Simulation summary

| compound | space group | system | theory | static relative permittivity | measured |
|---|---|---|---|---|---|
| baddeleyite TiO2 | - | +1.5% shear strain between [100] and [010] | r²SCAN | 26 | unstrained TiO2 (phase not stated): static permittivity = 100 (same at 1 MHz) |
| Zn2CdMgTe4 | P-42m | - | r²SCAN | 10 | - |